crystal	symmetry	case	functional	remark	γ_surf [J m⁻²]
Fe₂CoPd(110)	P4/mmm	film 3.8 angstroms in thickness	revPBE	doubtful: it includes the strain energy of another functional's geometry	1.95